DFT results

When P63/mmc Hf(10-11) on P3121 GeO2(10-10) is calculated with r2SCAN+rVV10 with HSE06 band edges (remark: this method failed a lab check: a barrier's change between two metals on one substrate), the barrier height ΦBn is 0.61 eV and the barrier height ΦBp is 4.82 eV.
We ran HSE06 hybrid DFT on cubic Ca8N5 (F-43m) and found that its calculated Eg is 0.81 eV.